Simulation summary

V3Pd4 in P6/mmm, no. 191 | DFT (LDA) | DOS within ~0.2 eV of E_F: 0.820 states/eV per atom
Pb2GeSe2Te in P3m1, on the lattice of Pb2SnSe2Te | CAM-B3LYP (remark: doubtful: it relaxed to a cell whose proportions differ from the given one's by over 8%) | calculated E_g (direct): 3.694 eV
Ag2CaCl4 in C2/m, no. 12 | AM05 | mean clamped-ion dielectric constant: 3.494 | isotropically averaged refractive index n(λ → ∞): 1.869
BaGaSiF in P4/nmm, no. 129 | hybrid DFT (HSE06) | volume: 21.8 Å3/atom
YTaN2 in P63/mmc, no. 194 | DFT (PBEsol) (remark: without LO-TO splitting) | ω_max(Γ): 660 cm^-1
La2Al2O2Se3S in Pmc21, no. 26, lattice parameters set to La2Ga2O2Se3S values | HISS | calculated band-gap energy: 2.94 eV
ZrTi3S8 in R-3m, no. 166 | WC | formation energy per atom: -1.51 eV atom⁻¹
Mg4SnS3Se2 in Imm2, no. 44 | DFT (LDA) | direction-averaged hole mass m_h (harmonic mean): 0.244 m0
Ti5VC3N3 in P3m1, no. 156 | DFT (r2SCAN) | calculated band-gap energy: 0.00 eV
CaMg2Se3 in Immm, no. 71 | DFT (PBEsol) | mean clamped-ion dielectric constant: 6.476 | isotropically averaged refractive index n(λ → ∞): 2.545
Cd2As3P in C2, no. 5 | B1WC (remark: doubtful: it includes the strain energy of another functional's geometry) | enthalpy of mixing ΔH_mix from the I4122 end members CdAs2 and CdP2: 11.33 meV per atom
TiRu2 in P-6m2, no. 187, lattice parameters set to MoRu2 values | DFT (PBEsol) | DOS within ~0.2 eV of E_F: 1.108 states/eV per atom | direction-averaged Drude plasma frequency: 4.853 eV | ab-plane unscreened plasma frequency: 5.466 eV | c-axis Drude plasma frequency: 3.302 eV | (ρλ)_avg over directions: 8.002 10⁻¹⁶ Ω m² | bulk resistivity × MFP, basal plane: 7.165 10⁻¹⁶ Ω m²